CaP₂O₆ in C2/c, #15 by r²SCAN+rVV10 => enthalpy of formation -2.74 eV per atom [expt.: CaP2O6 (amorphous): formation enthalpy -587 kcal/mol (298 K, glassy)]
SrO3 in Aea2 by HSE06 => calculated band-gap energy 4.48 eV
orthorhombic Cr₂Mo₃O₁₂ by r²SCAN => calculated band-gap energy 2.46 eV
BiInS₂ in P2₁/m, #11 by r²SCAN+rVV10 => shear modulus 16 GPa, E-modulus 43 GPa
RbLa₅O₅Te₃ in P4/nmm, #129 by r²SCAN => calculated density 6.13 g/cc, energy above the convex hull of competing phases 41 meV atom⁻¹, cohesive energy 6.00 eV per atom
ThRu2Be2 in Fddd, (133) surface by r²SCAN => γ_surf 1.71 J m-2
Al₃Si₂C₂N₃ (112̄3) in R3m, #160 by r²SCAN (remark: may be polar) => γ_surf 3.04 J m-2
HfNi₂Cu₄Ga₆ in Immm, #71 by GGA-PBEsol => enthalpy of formation -0.34 eV per atom
WAlCN in P6₃mc, #186 by DD-RSH-CAM with spin-orbit coupling => calculated lowest direct band-to-band transition energy minus band gap in DD-RSH-CAM 1.04 eV
Ca₁₈Mg₅PtO₂₄ in P1̄, #2 by PBE0 => cell volume per atom 12.8 Å3/atom
Li3Cd2Zn2NbS8 in P-4 by r²SCAN => calculated density 3.41 g/cc, energy above the convex hull of competing phases 58 meV atom⁻¹, cohesive energy 3.56 eV per atom
KTlLa2Th2Ti2O12 in Pmma by r²SCAN => net magnetization 0.00 μB/atom
Hf₂Hg₂N in P3̄m1, #164 by r²SCAN => cell volume per atom 17.6 Å3/atom
RhVO₄ in C2/m, #12 by r²SCAN+U => shear modulus 57 GPa, E-modulus 155 GPa
hexagonal diamond Si, temperature: 1200, phases: crystal by r²SCAN => volume of the crystal at 1200 K from ab initio molecular dynamics 20.40 Å3/atom
Co₂MnN₃ (010) in Imm2, #44 by r²SCAN => workfunction 5.12 eV
Ag₂Mg₃Cd₂I₁₂ (011) in P2/m, #10 by r²SCAN (remark: perhaps lowered by a distortion) => γ_surf 0.09 J m-2
ZnAl₂SiO₆ in R3, #146 by r²SCAN+U => bulk modulus 248 GPa
KCuThSeS₂ in Cmcm, #63 by HSE06 => calculated band-gap energy 2.81 eV
LiLa2I3 in I4/mmm by r²SCAN+rVV10 => calculated density 5.79 g/cc, energy above the convex hull of competing phases 81 meV atom⁻¹, cohesive energy 3.64 eV per atom, total density of states (TDOS) at EF 0.60 per eV per atom
YGe₃ in P6₃/mcm, #193 by r²SCAN => enthalpy of formation -0.36 eV per atom
SrTa₂O₆ in Fm3̄m, #225 by HSE06 => net magnetization 0.00 μB/atom
RbTaTeO6 in Imma, (013) surface by r²SCAN (remark: may be polar) => γ_surf 1.17 J m-2
Sm₉Fe₈Ge₁₂O₄₈ in C2, #5 by r²SCAN => shear modulus 63 GPa, E-modulus 163 GPa
NdB₆ in Pm3̄m, #221, neutral boron vacancy by r²SCAN with the RPA's correction => RPA-corrected boron vacancy formation energy 2.76 eV
BaSc₈Sn₂Te₈ in Pmma, #51 by r²SCAN => net magnetization 0.00 μB/atom
Ba₂PdGe (001) in P2₁/m, #11 by r²SCAN => γ_surf 0.35 J m-2
ZnHfTe in P4/nmm by r²SCAN+rVV10 => shear modulus 36 GPa, E-modulus 95 GPa
MgCo4Si2 in P42/mnm by r²SCAN => calculated band-gap energy 0.00 eV
MgRuS₂ in P3̄m1, #164 by r²SCAN => shear modulus 61 GPa, E-modulus 156 GPa
Ti₂MoB₆ in P6/mmm, #191 by r²SCAN => net magnetization 0.00 μB/atom
Fe₄GaAl₃ (112) in Pmmm, #47 by r²SCAN => workfunction 4.72 eV